{"formula": "BrCLa", "sg": "C2/m", "xc": "r²SCAN", "volume [Å³/atom]": 26.2}
{"formula": "HgWO4", "sg": "C2/c", "xc": "r2SCANh", "computed band gap [eV]": 3.55}
{"formula": "AlF4HRb2", "sg": "P4/mmm", "xc": "AFQMC on cohesion (with the RPA's size correction)", "cohesive energy by AFQMC [eV per atom]": 4.23, "share of the cohesive energy that comes from correlation [%]": 26}
{"formula": "Li2CuN", "sg": "P-3m1", "xc": "HSE06", "computed band gap [eV]": 0.52}
{"formula": "Zr6SiI12", "sg": "R-3", "xc": "r2SCAN+rVV10", "volume [Å³/atom]": 33.2}
{"formula": "LuHf2TaO8", "sg": "P2", "xc": "HSE06", "computed band gap [eV]": 5.93}
{"formula": "CeMg8Zn", "sg": "Cm", "xc": "r²SCAN", "volume [Å³/atom]": 22.4}
{"formula": "CsSr3PtI5", "sg": "Pmmm", "xc": "rev-vdW-DF2", "magnetic moment [μB/atom]": 0.00}
{"formula": "B2O8TaW", "sg": "I-4m2", "xc": "HSE06", "computed least direct gap [eV]": 2.63}
{"formula": "CaHfO6Sc2", "sg": "R3", "xc": "HSE06", "computed band gap [eV]": 6.34}
{"formula": "Li10S7Tl2", "sg": "P3m1", "xc": "r2SCAN+rVV10", "volume [Å³/atom]": 18.1}
{"formula": "Br3CsTl2", "sg": "P-3m1", "xc": "HSE06", "computed least direct gap [eV]": 3.91}
{"formula": "AlClSe", "sg": "Pnma", "xc": "G0W0 with the Bethe-Salpeter equation (from r2SCAN)", "remark": "estimated for the indirect exciton, with the direct one at 5.33 eV", "computed optical gap by G0W0 and the Bethe-Salpeter equation [eV]": 5.21}
{"formula": "AsKMn2S", "sg": "Cmmm", "xc": "r²SCAN", "largest atomic moment [μB]": 3.91, "magnetisation [T]": 0.00, "lead of parallel spins over the best other order [meV per magnetic atom]": -495}
{"formula": "Re2Th2U", "sg": "P4/mbm", "xc": "r²SCAN", "magnetic moment [μB/atom]": 0.00}
{"formula": "CoCuS4Sn", "sg": "Imma", "xc": "r²SCAN", "density [g/cm³]": 4.92, "energy above competing phases [meV/atom]": 3, "cohesive energy [eV/atom]": 3.88}